DFT results

crystal & space group & method & result \\
\hline
I-copper(I) tetrathiomolybdate & I4̄2m, tetragonal & r2SCAN+rVV10 & net spin moment 0.0 μ_B/atom \\
BaZrF₆ (barium hexafluorozirconate) & R3̄, rhombohedral & DFT-r2SCAN & mass per unit volume 4.78 g cm⁻³; energy above the convex hull of competing phases 37 meV/atom; atomisation energy per atom 5.76 eV atom⁻¹ \\
LuOBr (lutetium oxybromide) & P4/nmm, tetragonal & r2SCAN+rVV10 & mass per unit volume 7.74 g cm⁻³; energy above the convex hull of competing phases 13 meV/atom; atomisation energy per atom 6.15 eV atom⁻¹ \\
CdAlGeN3 & Cc & DFT-r2SCAN & average volume per atom 12 Å³/atom \\
EuTaO2N & P4/mbm & DFT-r2SCAN & mass per unit volume 9.87 g cm⁻³; energy above the convex hull of competing phases 45 meV/atom; atomisation energy per atom 6.76 eV atom⁻¹; DOS at EF 0.47 per eV per atom \\
ThUN₂ & R3̄m, rhombohedral & DFT-PBE & net spin moment 0.0 μ_B/atom \\
TlLaTe₂ & P6₃/mmc, hexagonal & DFT-r2SCAN & mass per unit volume 6.44 g cm⁻³; energy above the convex hull of competing phases 11 meV/atom \\
CsBa₂Cr₂F₁₁ & I4/mmm, tetragonal & DFT-r2SCAN & net spin moment 0.0 μ_B/atom \\